Calculated properties

At the transition-state theory on r²SCAN+rVV10 level, the reaction Si-O + HF → Si-F + H-O of one molecule with one Si-O bond in amorphous Si₂₈B₆P₄O₇₅ (BPSG, 3 B : 2 P : 14 Si) (one bond chosen as representative, 1.61 Å long, coordination 4 O at the attacked Si and 2 Si at the leaving O, angle at that O 137°) (remark: not checked against measurements; the glass is a bond-switching model; may be several orders of magnitude too high; the highest of 2 saddles; rough, as the saddle's unstable mode wasn't resolved; no tunnelling or back reaction) shows a log10 of the reaction rate constant k in s⁻¹ at 25 °C, starting from the molecular precursor state beside the bond of -7.7 and a lg r at 25 °C (reaction frequency r per bond in s⁻¹, gas uptake equilibrated at 1 bar) of -10.1.

According to PBEsol ΔSCF on r²SCAN+rVV10 geometries, a surface Al atom (bonded to 3 O, and to Cl of the adsorbate; 0.2 Å above the adsorbate-free surface's top heavy atom; one of 2 alike) beside intact adsorbed Si2Cl6 on bare α-Al2O3(0001) (coverage 0.73 per nm²) (remark: its lab check passed, but had no case like this; at best metastable, as a reacted form is lower) has an Al 2p3/2 binding energy shift relative to the substrate peak of 0.21 eV.

At the HSE06 level, O at an interstitial site in amorphous In-Ga oxide (In:Ga = 1:2 at. ratio) (at a site where it rests at charge 0 as a peroxide ion, with O bonded to Ga at 2.01 Å, Ga at 2.10 Å, In at 2.45 Å, and O bonded to Ga at 1.94 Å, In at 2.33 Å) (remark: a learned potential made the glass; not checked against measurements, and a related check on crystals missed; the RPA puts such levels lower in energy; one site in one model) shows a transition level ε(0/−2) measured down from the CBM of 1.16 eV.

At the ωB97M-V/SMD//B3LYP-D4 level, the transition state in the aqueous cleavage of the Si-O bond of Si(CH3)3-OSiH3 (a cluster model of a low-k organosilicate) by water (helped by NH4⁺) (3 further explicit waters, etchant at 1 mol/L, direct path with no adduct; at this point: Si-O forms, Si-O breaks and H transfer) shows a Wiberg bond order (WBO) of the silicon–oxygen bond to the leaving group of 0.21, an IAO-derived charge of the silicon center of 1.51 e, a charge of the departing O atom in the intrinsic atomic orbital basis of -0.90 e and a WBI(Si–O, forming) of 0.45.

At the ωB97M-V//ωB97X-D3(BJ) level, gaseous B(CF3)2 (name: bis(trifluoromethyl)boron) (remark: a ground state's spin is unsure) shows an E(anion, optimized) − E(anion, neutral geometry) of -0.44 eV.

At the r²SCAN+rVV10 level, a free-standing (001) film of 6 cation layers cut from polar orthorhombic (Pca21) Hf0.5Zr0.5O2 (polar axis c, Hf and Zr in alternate planes, 1×2 cell, with 2 × (OH⁻ added on the positive face and H⁺ added on the negative face), doped with 2 Y for Hf and 1 O vacancy per 53 Å² cell, dopants in the middle layers) (remark: not checked against measurements; the doped film is only metastable; includes a lasting rearrangement of the host) shows an E_sol (from bixbyite Y₂O₃, releasing m-HfO₂) of 0.031 eV per Y.

According to transition-state theory on optB88-vdW//r²SCAN+rVV10, MoCl5 adsorbed on a full inhibitor layer of pyrrole (bound by pyrrole → C4H4N* + ½ H2; 4.7 per nm²) on bare W(110) (1.48 nm² cell, gas at 10 Pa) (remark: not checked against measurements; each molecule is taken to wait as the bound ion; the adsorbed precursor is ionized, so this holds only at about one per cell; with estimated vibrations) has a log10 of the equilibrium fractional coverage by the intact molecule at 400 °C, ignoring reactions of 0.0.

At the RPBE level, a single Cu adatom on TiN(111), with a full layer of NH in the places of the next N (remark: the same calculation in r2SCAN+rVV10 missed its lab check on metal adatoms; an idealized termination) shows an adatom adsorption energy E_ads (gas-phase atom as zero, negative if bound) of -1.025 eV.

According to scalar-relativistic r²SCAN, a pair of neutral As and In atoms in vacuum (spin-polarized (unrestricted), lowest state found) has a number of spin-up minus spin-down electrons with the atoms 0.3 Å apart of 0.00, a number of spin-up minus spin-down electrons with the atoms 0.35 Å apart of 2, a number of spin-up minus spin-down electrons with the atoms 0.45 Å apart of 2, a number of spin-up minus spin-down electrons with the atoms 0.5 Å apart of 2, a number of spin-up minus spin-down electrons with the atoms 0.6 Å apart of 2 and a number of spin-up minus spin-down electrons with the atoms 0.8 Å apart of 0.00.

At the r²SCAN ΔSCF on r²SCAN+rVV10 geometries level, an N atom (bonded to 2 H, and to Si and Co of the surface) of intact adsorbed NH2 on bare CoSi2(111), ending in a Si-Co-Si trilayer (coverage 0.91 per nm²) (remark: not checked against measurements) shows a nitrogen 1s core-electron binding energy shift (ΔCEBE) from N bonded to 3 H in gaseous NH₃, after addition of the work function of the surface without adsorbate of -1.52 eV, an initial-state N 1s CLS vs N bonded to 3 H in NH₃(g), after adding Φ of the adsorbate-free surface of 2.67 eV and a N 1s binding-energy shift due to final-state effects, relative to nitrogen bonded to 3 hydrogen atoms in gaseous NH₃, after adding the work function of the surface without adsorbates of -4.19 eV.

According to r2SCAN, the 90° Shockley partial in AlP (F-43m) (Burgers vector 1/6⟨112⟩, line along ⟨110⟩, glide plane (111), core structure: glide set, with the double-period reconstruction, dipole array with cores 19 Å apart) (remark: not checked against measurements) has a minimum bond angle at the Al core of 93 °, a widest bond angle at the aluminum core of 137 °, a minimum Voronoi atomic volume deviation from the bulk value in the Al dislocation core of -5.0 % and an upper limit of the per-atom Voronoi volume change with respect to the perfect crystal, Al core of 8.1 %.

At the scalar-relativistic ωB97M-V level, a pair of neutral F and Ir atoms in vacuum (lowest electronic state found, relative to the separated-atom limit) (remark: not checked against measurements; lacks spin-orbit coupling, which matters here) shows an E_int at R = 1.4 Å of 2.330 eV, an E_int at R = 1.5 Å of -0.954 eV and an E_int at R = 1.6 Å of -2.657 eV.

According to ωB97M-V//ωB97X-D3(BJ), the gas-phase dissociation CF3C≡CH⁻ → CF3CC⁻ + H (parent molecule: 3,3,3-trifluoropropyne) (remark: not checked against measurements; the ion is at best metastable) has a 0 K dissociation energy of 1.57 eV.

At the HSE06 on r²SCAN+rVV10 geometries level, P21/c monoclinic ZrO₂ with 3.12% Al and 3.12% Sc cation-site substitution and 1.56% compensating O-site vacancies (zero pressure, one Zr₃₀AlScO₆₃ SQS) (remark: not checked against measurements) shows a HOMO energy relative to the polar Pca2_1 phase, anion-aligned of -0.01 eV and a conduction band minimum relative to that of the polar Pca21 phase (aligned at the anions) of 0.09 eV.

According to r²SCAN on r²SCAN+rVV10 geometries, one Kr atom in hydrogenated amorphous carbon (a-C:H) with 36% H (modelled as C96H54) (at one cell's lowest site, centred 2.89 Å from the nearest atom of the undisturbed glass, closest contact Kr to H 2.90 Å) (remark: not checked against measurements; the glass is a bond-switching model) has an incorporation energy relative to the isolated gas species (negative if bound) of -0.09 eV.

At the optB88-vdW//rev-vdW-DF2 level, the reaction SiHBr3* → SiBr3* + H* on Mo(110) (remark: the same calculation in rev-vdW-DF2 missed its lab check; it probably has a faster way to split; the saddle is mainly another motion than the bond's breaking; further bonds break past the saddle) shows a reaction barrier measured from the adsorbed reactant of 0.18 eV and an energy of the activated complex relative to the reactant in the gas phase of -0.86 eV.

At the r²SCAN + T-matrix and Boltzmann transport level, Sb on B's site in BN (F-43m) (charge +2, no free-carrier scattering, 1e20 defects/cm³) (remark: this method missed its lab check on dopants that give free carriers) shows an average mass-only phonon-defect scattering rate at 3 THz of 2.8 ns⁻¹, an average mass-only phonon-defect scattering rate at 4 THz of 15 ns⁻¹, an average mass-only phonon-defect scattering rate at 6 THz of 660 ns⁻¹, an average mass-only phonon-defect scattering rate at 8 THz of 250 ns⁻¹, an average mass-only phonon-defect scattering rate at 12 THz of 66 ns⁻¹ and an average mass-only phonon-defect scattering rate at 16 THz of 57 ns⁻¹.

At the rev-vdW-DF2 level, dissociation of adsorbed C₂H₅ into adsorbed C₂H₄ and an adsorbed H atom on Si-terminated IrSi(011) (axes b < a < c) (remark: not checked against measurements) shows a reaction energy with each species adsorbed separately of 0.46 eV.

According to PBEsol, Nd-substituted polar orthorhombic ZrO₂ with Nd on 6.25% of cation sites and 1.56% of the O sites vacant to compensate it (stress-free, one SQS (Zr₃₀Nd₂O₆₃), homogeneous switching, polar layers become spacers and spacers become polar) (remark: not checked against measurements) has an energy barrier for polarization reversal of 32.8 meV per formula unit, a reaction energy of polarization switching, E_final − E_initial, without dopant rearrangement of 21.1 meV per formula unit and a spontaneous polarisation along c, taken as half the switched charge of 46.8 μC cm⁻².

At the r²SCAN-D4//ωB97X-D3(BJ) level, the loss of I⁻ from IrI(CO)₂ on gas-phase electron attachment to leave neutral Ir(CO)₂ (remark: not checked against measurements) shows a thermochemical threshold Eth(0 K) of 0.03 eV.

At the HISS level, interstitial H near the interfaces of SiO₂ on 4H-SiC(0001) and (000-1) (1.0 Å into the 4H-SiC from interface 1, the Si face, (0001), of 4H-SiC against SiO2, bonded to 1 C + 1 Si at charge +1, bonded to 3 Si at charge -1) (remark: one site in one model; its depth differs with its charge; the same calculation in HSE06 missed its lab check) shows an effective Hubbard correlation energy U of the defect at charge 0 of -1.20 eV.

According to rev-vdW-DF2, GeCl₄ adsorbate on a clean TiSi₂(001) substrate (C54 phase) (coverage 0.64 per nm², reacted: split into Ge (on Si) and 4 × Cl (on Ti), 4 Ge-Cl bonds opened) (remark: not checked against measurements; the thin slab distorts; the surface is metastable, as it has a lower form) has a reactive adsorption energy relative to the gas-phase molecule (negative = exothermic) of -6.61 eV.

At the LAK on r²SCAN geometries level, an In atom (bonded to 4 O; to 5 O without the defect; 2.54 Å from the defect) at an O vacancy (charge +2; the missing O was bonded to 1 In, 1 Ga and 1 Zn; nearest metals In at 2.5 Å, Zn at 2.7 Å, Ga at 2.8 Å, Zn at 3.0 Å and In at 3.1 Å) in amorphous InGaZnO4 of low density (5.24 g/cm³) (remark: such values missed their lab check, which had only other elements; a learned potential made the glass) shows a ¹¹⁵In quadrupole coupling C_Q (eQV_zz/h) of -243 MHz.

According to a collision-limit estimate on r²SCAN-D4//PBE0-D3(BJ), the gas-phase reaction BiH2Br → BiH2 + Br (remark: not checked against measurements) has a log10 of the upper-bound first-order rate constant (s⁻¹) in the high-pressure limit at 200 °C of -12.0, a log10 of the upper-bound first-order rate constant (s⁻¹) in the high-pressure limit at 300 °C of -7.1 and a log10 of the upper-bound first-order rate constant (s⁻¹) in the high-pressure limit at 400 °C of -3.8.